Q: What does the study of a defect (r2SCAN, against HSE06's band edges, with one trapped carrier's self-interaction removed) give for the point defect As_Se in NaDyMgSe₃ (P2₁/c)?
A: The defect formation energy E_f (EF at midgap, most favorable chemical potentials) is 0.35 eV.

Task: estimate the the study of a defect (r2SCAN, against HSE06's band edges) result for interstitial Ni in Ra2MgWO6 (Fm-3m).
Answer: defect formation energy E_f (EF at midgap, most favorable chemical potentials) 2.32 eV and E_f(Ni_i) at EF = E_VBM + Eg/2 with μ_Ni at its elemental value 2.32 eV

Q: What does the study of a defect (r2SCAN, against HSE06's band edges) give for Cu vacancy in sulvanite-type Cu3TaS4 (P-43m)?
A: The defect formation energy E_f (EF at midgap, most favorable chemical potentials) is -0.07 eV.

Task: estimate the the study of a defect (r2SCAN, against HSE06's band edges) result for the point defect Hᵢ in CdAl₃Sb₃Se (R3m).
Answer: defect formation energy E_f (EF at midgap, most favorable chemical potentials) 1.39 eV

Q: What does the study of a defect (r2SCAN+rVV10, against HSE06's band edges) give for Mg on Al's site in Ba2BiAlSeS4 (Pnma)?
A: The defect formation energy E_f (EF at midgap, most favorable chemical potentials) is 0.35 eV.

Q: What does the study of a defect (r2SCAN, against HSE06's band edges) give for the point defect Hᵢ in BeAl₂GeAs₄ (I4̄2m)?
A: The defect formation energy E_f (EF at midgap, most favorable chemical potentials) is 1.85 eV.

Task: estimate the the study of a defect (r2SCAN+rVV10, against HSE06's band edges) result for the point defect Sb_Te in In₇Te₁₀ (R32).
Answer: defect formation energy E_f (EF at midgap, most favorable chemical potentials) 0.61 eV

Task: estimate the the study of a defect (r2SCAN+rVV10, against HSE06's band edges) result for Ag vacancy in AgBeGaTe3 (Cc).
Answer: defect formation energy E_f (EF at midgap, most favorable chemical potentials) -0.36 eV

Q: What does the study of a defect (r2SCAN, against HSE06's band edges) give for the point defect Hᵢ in LBO (LiB₃O₅)?
A: The defect formation energy E_f (EF at midgap, most favorable chemical potentials) is 2.12 eV.

Task: estimate the the study of a defect (r2SCAN+rVV10, against HSE06's band edges, with one trapped carrier's self-interaction removed) result for the point defect Pd_Ag in Cs₃Ag₃Sb₂ (R3̄m).
Answer: defect formation energy E_f (EF at midgap, most favorable chemical potentials) 0.77 eV

Task: estimate the the study of a defect (r2SCAN, against HSE06's band edges) result for As on Se's site in Lu3CuSiSe7 (P63).
Answer: defect formation energy E_f (EF at midgap, most favorable chemical potentials) 0.85 eV

Q: What does the study of a defect (r2SCAN+rVV10, against HSE06's band edges) give for the point defect Hᵢ in HgGaGeI (Pmma)?
A: The defect formation energy E_f (EF at midgap, most favorable chemical potentials) is 0.39 eV.

Q: What does the study of a defect (r2SCAN+rVV10, against HSE06's band edges) give for the point defect Hᵢ in Li₉Ag₃As₄ (I4̄2m)?
A: The defect formation energy E_f (EF at midgap, most favorable chemical potentials) is 1.12 eV.

Q: What does the study of a defect (r2SCAN, against HSE06's band edges) give for the point defect Be_Al in wurtzite AlSb?
A: The defect formation energy E_f (EF at midgap, most favorable chemical potentials) is -0.01 eV.

Q: What does the study of a defect (r2SCAN, against HSE06's band edges) give for the point defect Cd_Ag in NaAgF₂ (R3̄m)?
A: The defect formation energy E_f (EF at midgap, most favorable chemical potentials) is 0.82 eV.

Q: What does the study of a defect (r2SCAN, against HSE06's band edges, with one trapped carrier's self-interaction removed) give for the point defect P_S in Sr₃PbS₄ (R3̄m)?
A: The defect formation energy E_f (EF at midgap, most favorable chemical potentials) is 0.90 eV.

Q: What does the study of a defect (r2SCAN+rVV10, against HSE06's band edges) give for the point defect S_P in ZnSnP₂ (P31m)?
A: The defect formation energy E_f (EF at midgap, most favorable chemical potentials) is -0.34 eV.

Q: What does the study of a defect (r2SCAN, against HSE06's band edges, with one trapped carrier's self-interaction removed) give for the point defect B_Si in CaSiN₂ (P2₁2₁2₁)?
A: The defect formation energy E_f (EF at midgap, most favorable chemical potentials) is 1.89 eV.

Task: estimate the the study of a defect (r2SCAN+rVV10, against HSE06's band edges) result for Pd on Ag's site in KCaAgSnO4 (P21/c).
Answer: defect formation energy E_f (EF at midgap, most favorable chemical potentials) 1.83 eV

Task: estimate the the study of a defect (r2SCAN, against HSE06's band edges) result for Cu vacancy in CuHgBe2InTe5 (C2221).
Answer: defect formation energy E_f (EF at midgap, most favorable chemical potentials) -0.18 eV

Q: What does the study of a defect (r2SCAN, against HSE06's band edges) give for the point defect Ge_As in zincblende BAs?
A: The defect formation energy E_f (EF at midgap, most favorable chemical potentials) is 0.88 eV.

Q: What does the study of a defect (r2SCAN, against HSE06's band edges, with one trapped carrier's self-interaction removed) give for the point defect N_O in Ag₂Au₃Sc₅O₁₀ (C2/m)?
A: The defect formation energy E_f (EF at midgap, most favorable chemical potentials) is 4.26 eV.

Task: estimate the the study of a defect (r2SCAN, against HSE06's band edges) result for the point defect Clᵢ in GaAl₅O₉ (C2/m).
Answer: defect formation energy E_f (EF at midgap, most favorable chemical potentials) 6.85 eV and E_f(Cl_i) at EF = E_VBM + Eg/2 with μ_Cl at its elemental value 5.65 eV

Task: estimate the the study of a defect (r2SCAN, against HSE06's band edges, with one trapped carrier's self-interaction removed) result for the point defect Hᵢ in wolframite-type MgWO₄.
Answer: defect formation energy E_f (EF at midgap, most favorable chemical potentials) -0.17 eV

Task: estimate the the study of a defect (r2SCAN, against HSE06's band edges) result for the point defect Naᵢ in hafnon (HfSiO₄).
Answer: defect formation energy E_f (EF at midgap, most favorable chemical potentials) 2.31 eV and E_f(Na_i) at EF = E_VBM + Eg/2 with μ_Na at its elemental value 1.46 eV

Q: What does the study of a defect (r2SCAN, against HSE06's band edges) give for the point defect Tl_Pb in PbUO₄ (Pbcm)?
A: The defect formation energy E_f (EF at midgap, most favorable chemical potentials) is 0.39 eV.

Task: estimate the the study of a defect (r2SCAN+rVV10, against HSE06's band edges) result for the point defect Hᵢ in BaDyCuSe₃ (Cmcm).
Answer: defect formation energy E_f (EF at midgap, most favorable chemical potentials) 1.90 eV and defect formation energy of interstitial hydrogen in the +1 charge state for EF at the top of the valence band 1.03 eV

Q: What does the study of a defect (r2SCAN, against HSE06's band edges) give for the point defect K_Ba in BaSrAl₂Ge₂N₆ (Pmc2₁)?
A: The defect formation energy E_f (EF at midgap, most favorable chemical potentials) is 0.38 eV.

Q: What does the study of a defect (r2SCAN, against HSE06's band edges) give for P on S's site in MgCdZn2S4 (I-4)?
A: The defect formation energy E_f (EF at midgap, most favorable chemical potentials) is 1.27 eV.

Task: estimate the the study of a defect (r2SCAN+rVV10, against HSE06's band edges) result for the point defect Hᵢ in CuHgZnAlTe₄ (I4̄).
Answer: defect formation energy E_f (EF at midgap, most favorable chemical potentials) 1.86 eV

Q: What does the study of a defect (r2SCAN, against HSE06's band edges) give for the point defect Cuᵢ in Mg₃WN₄ (I4̄3m)?
A: The defect formation energy E_f (EF at midgap, most favorable chemical potentials) is 3.75 eV and the E_f(Cu_i) at EF = E_VBM + Eg/2 with μ_Cu at its elemental value is 3.75 eV.

Q: What does the study of a defect (r2SCAN, against HSE06's band edges, with one trapped carrier's self-interaction removed) give for the point defect Hᵢ in Na₄TiO₄ (Cmcm)?
A: The defect formation energy E_f (EF at midgap, most favorable chemical potentials) is 0.62 eV.